At the DFT (PBEsol) level, germanium diselenide (GeSe₂) [I4̄2d] shows a static permittivity of 11.9.

According to HSE06 hybrid DFT, GaN [P63/mmc] has a calculated band gap of 2.64 eV. Experimentally, GaN (2H, P63mc) has a band gap of 3.4 eV.

According to optB86b-vdW, PbZn2SeTe2 [P3m1] has a density of states within about 0.2 eV of the Fermi level of 0.185 states/eV per atom.

According to DFT (PBEsol), KCuH2 [C2/m] (+2% uniaxial strain along [001]) has a lattice constant a of 11.09 Å, a lattice constant b of 4.615 Å, a lattice constant c of 5.719 Å, a density of 2.767 g/cm³, a mean distance to the nearest neighbour of 1.995 Å and a shortest distance from H to its first shell of neighbours of 1.697 Å.

According to r2SCAN meta-GGA, CuLaMgP₂ [P3m1] has a lowest optical phonon at the zone centre (negative if imaginary) of 95.89 cm⁻¹, a mean lattice thermal conductivity at 300 K of 2.135 W/(m K), a lattice thermal conductivity across the c axis at 300 K of 2.543 W/(m K), a lattice thermal conductivity along the c axis at 300 K of 1.321 W/(m K) and a mean lattice thermal conductivity at 300 K with a single isotope of each element of 2.157 W/(m K).

According to r2SCAN meta-GGA, ZnHgCd₂S₄ [R3m] (ε_[11̄00] = +1%, uniaxial) has a lowest optical phonon at the zone centre (negative if imaginary) of 24.57 cm⁻¹.

According to HSE06 hybrid DFT, AlNbHf₂C₄ [Pmmm] (remark: doubtful: it includes the strain energy of another functional's geometry) has an energy of formation of -0.57 eV per atom.

At the rMS-RPBEl level, Pd8TeS [P-4] (-0.8% biaxial strain in the (001) plane) shows a density of states within about 0.2 eV of the Fermi level of 0.471 states/eV per atom.

At the r2SCAN meta-GGA level, Cd4HgS3Se2 [Imm2] (remark: without LO-TO splitting) shows a top optical phonon of 282 cm⁻¹.

At the HSE06 hybrid DFT level, Be₄HgSe₄Te [Imm2] (remark: without LO-TO splitting) shows a top optical phonon of 569 cm⁻¹.

At the HSE06 hybrid DFT level, Sn₂Hg₂CaSr [P3m1] shows a lowest optical phonon at the zone centre (negative if imaginary) of 52.86 cm⁻¹.

At the DFT (PBEsol) level, Sn₂MgFe₃ [P6/mmm] shows a volume of 17.0 Å³ per atom.